{"compound": "HfCoNiIn", "space_group": "#216", "method": "PBEsol", "DOS within ~0.2 eV of EF [states/eV per atom]": 0.826, "⟨vF⟩ [10⁵ m/s]": 3.230, "electron spin polarization in an energy window around EF [%]": -10.12, "Voigt–Reuss–Hill shear modulus [GPa]": 63.17, "VRH-averaged elastic modulus E [GPa]": 168.3, "C11 [GPa]": 217.9}
{"compound": "NiSn", "space_group": "#191", "system": "(10-10) surface plane, 10.6 Å thick film", "method": "HISS", "DOS within ~0.2 eV of EF [states/eV per atom]": 0.418}
{"compound": "IrRh3", "space_group": "#47", "system": "(110) surface plane, 6.6 Å thick film", "method": "SOGGA", "DOS within ~0.2 eV of EF [states/eV per atom]": 1.537}
{"compound": "LaYGe3", "space_group": "#63", "method": "HISS", "DOS within ~0.2 eV of EF [states/eV per atom]": 0.420}
{"compound": "AuAgCuIn3", "space_group": "#12", "system": "(110) surface plane, 4.7 Å thick film", "method": "HSE06", "remark": "doubtful", "DOS within ~0.2 eV of EF [states/eV per atom]": 0.351}
{"compound": "Ta2WMoC4", "space_group": "#156", "method": "optB88-vdW", "DOS within ~0.2 eV of EF [states/eV per atom]": 0.411}
{"compound": "VSn2Se6", "space_group": "#148", "system": "atomically thin sheet, 2 monolayers", "method": "r2SCAN+D3(BJ)", "remark": "not the ground state; doubtful", "DOS within ~0.2 eV of EF [states/eV per atom]": 0.271}
{"compound": "CaAuGa", "space_group": "#44", "method": "WC", "DOS within ~0.2 eV of EF [states/eV per atom]": 0.497}
{"compound": "Sn3Ge4C", "space_group": "#156", "system": "(11-20) surface plane, 6.1 Å thick film", "method": "PBEsol", "remark": "doubtful", "DOS within ~0.2 eV of EF [states/eV per atom]": 0.238}
{"compound": "GaAl2C", "space_group": "#194", "system": "(10-10) surface plane, 7.9 Å thick film", "method": "LDA", "DOS within ~0.2 eV of EF [states/eV per atom]": 0.136}
{"compound": "Nb4SnC2S", "space_group": "#187", "system": "(11-20) surface plane, 8.1 Å thick film", "method": "r²SCAN", "DOS within ~0.2 eV of EF [states/eV per atom]": 0.614}
{"compound": "LaScP", "space_group": "#139", "system": "(100) surface plane, 8.3 Å thick film", "method": "TASK", "DOS within ~0.2 eV of EF [states/eV per atom]": 0.968}
{"compound": "rocksalt ThC", "space_group": "#225", "method": "HSE06", "DOS within ~0.2 eV of EF [states/eV per atom]": 0.248, "⟨vF⟩ [10⁵ m/s]": 3.856}
{"compound": "Ti2PtAgAl2", "space_group": "#187", "method": "PBEsol", "DOS within ~0.2 eV of EF [states/eV per atom]": 0.813, "Voigt–Reuss–Hill shear modulus [GPa]": 55.93, "VRH-averaged elastic modulus E [GPa]": 149.0, "C11 [GPa]": 269.2, "C12 [GPa]": 117.3, "C13 [GPa]": 96.04}
{"compound": "HfGe", "system": "(001)-oriented film, approximately 10 Å thick", "method": "MS-B86bl", "DOS within ~0.2 eV of EF [states/eV per atom]": 0.320}
{"compound": "NbPtGe", "space_group": "#187", "system": "(11-20) surface plane, 8.6 Å thick film", "method": "PBEsol", "DOS within ~0.2 eV of EF [states/eV per atom]": 0.582}
{"compound": "Pd4AuSn", "space_group": "C2/m", "system": "(110) surface, 14.2 Å film", "method": "WC", "DOS within ~0.2 eV of EF [states/eV per atom]": 0.482}
{"compound": "Y3PdCu2", "space_group": "P4/mmm", "system": "(110) surface, 4.9 Å film", "method": "mBEEF", "DOS within ~0.2 eV of EF [states/eV per atom]": 0.890}
{"compound": "YTe2", "space_group": "P4/nmm", "system": "(100) surface, 15.3 Å film", "method": "PBEsol", "remark": "doubtful", "DOS within ~0.2 eV of EF [states/eV per atom]": 0.265}
{"compound": "FeCo3Pd3", "space_group": "#44", "system": "(010) surface plane, 7.1 Å thick film", "method": "HSE06", "DOS within ~0.2 eV of EF [states/eV per atom]": 0.319, "electron spin polarization in an energy window around EF [%]": -33.32, "highest spin magnetic moment among all atomic sites [Bohr magnetons]": 3.459}
{"compound": "Sc3AgAl3Ge2", "space_group": "#189", "system": "(10-10) surface plane, 5.8 Å thick film", "method": "r2SCAN+D3(BJ)", "DOS within ~0.2 eV of EF [states/eV per atom]": 0.230}
{"compound": "NdAl2Ge2", "space_group": "#164", "method": "PBEsol+SOC", "DOS within ~0.2 eV of EF [states/eV per atom]": 1.290, "highest spin magnetic moment among all atomic sites [Bohr magnetons]": 3.120, "maximum absolute local orbital moment [Bohr magnetons]": 2.412}
{"compound": "Y4PdNi", "space_group": "#15", "system": "(001) surface plane, 10.2 Å thick film", "method": "GAM", "DOS within ~0.2 eV of EF [states/eV per atom]": 1.295}
{"compound": "ScHf2Rh4Zn", "space_group": "R-3m", "method": "r²SCAN", "DOS within ~0.2 eV of EF [states/eV per atom]": 0.564}
{"compound": "AlTiSiN", "space_group": "#186", "method": "SOGGA", "DOS within ~0.2 eV of EF [states/eV per atom]": 0.597}
{"compound": "Sc6Cu5Zn", "space_group": "#65", "system": "(010) surface plane, 13.7 Å thick film", "method": "r²SCAN", "DOS within ~0.2 eV of EF [states/eV per atom]": 0.786}
{"compound": "Pd4NiAl5", "space_group": "#123", "system": "(110) surface plane, 4.2 Å thick film", "method": "BEEF-vdW", "DOS within ~0.2 eV of EF [states/eV per atom]": 0.540}
{"compound": "Ru2Si", "space_group": "#62", "system": "(010) surface plane, 4.0 Å thick film", "method": "r²SCAN", "DOS within ~0.2 eV of EF [states/eV per atom]": 0.672}
{"compound": "TaIr2", "space_group": "#65", "system": "(010) surface plane, 12.0 Å thick film", "method": "PBEsol", "DOS within ~0.2 eV of EF [states/eV per atom]": 0.637}
{"compound": "IrAl3", "space_group": "#136", "system": "(100) surface plane, 16.3 Å thick film", "method": "LDA", "DOS within ~0.2 eV of EF [states/eV per atom]": 0.368}
{"compound": "CoSe2", "system": "(100)-oriented film, about 9 Å thick, with sulfur in place of the outermost selenium", "method": "r²SCAN", "DOS within ~0.2 eV of EF [states/eV per atom]": 0.705}
{"compound": "In5Sn2", "space_group": "C2/m", "system": "(001) surface, 14.7 Å film", "method": "r²SCAN", "remark": "doubtful", "DOS within ~0.2 eV of EF [states/eV per atom]": 0.470}